Calculated properties

rhombohedral CaAu4Zn2Sn [R-3m] / r²SCAN / spectral position of the reflectivity minimum 610 nm / reflectance at the dip 71 %